| crystal | symmetry | case | theory | remark | atomic magnetic moment of aluminum [Bohr magnetons] | atomic magnetic moment of cobalt [Bohr magnetons] |
|---|---|---|---|---|---|---|
| copper | Fm-3m | substitutional Al-Co pair (both on Cu sites), 108-site supercell, 2.55 Å apart, on lattice sites 2.53 Å apart, sharing 4 host neighbours | r2SCAN meta-GGA | a lower filling of the d orbitals may be missing | 0.00 | 1.81 |